{"formula": "ZnInGaO4", "sg": "R3m", "case": "Ce on Ga's site, ordered model, charge +1, no free-carrier scattering, 1e20 defects/cm³", "xc": "PBEsol (partly with r²SCAN force constants) + T-matrix and Boltzmann transport", "remark": "the same calculation in r2SCAN missed its lab check on dopants that give free carriers; the defect's scattering is probably a little low; the real, disordered material conducts heat much less well", "lattice thermal conductivity perpendicular to the c axis at 300 K [W/(m·K)]": 20.1, "c-axis lattice thermal conductivity κL at 300 K [W/(m·K)]": 14.5}
{"formula": "4H-SiC", "case": "Re-on-Si substitution (Re_Si), 4H polytype, hexagonal silicon site, q = +1, 2 unpaired spins, without phonon-carrier scattering, defect density 1e20 cm⁻³, orientation-averaged", "xc": "PBEsol (partly with r²SCAN force constants) + T-matrix and Boltzmann transport", "remark": "the same calculation in r2SCAN missed its lab check on dopants that give free carriers; the defect's scattering is probably a little low; leaves out scattering by the defect's spin or reorientation; from a small supercell, whose images affect the defect strongly", "300 K lattice thermal conductivity with phonon MFPs boundary-limited to 20 nm [W/(m·K)]": 24.6, "300 K lattice thermal conductivity with phonon MFPs boundary-limited to 100 nm [W/(m·K)]": 50.8, "300 K lattice thermal conductivity with phonon MFPs boundary-limited to 1000 nm [W/(m·K)]": 76.5}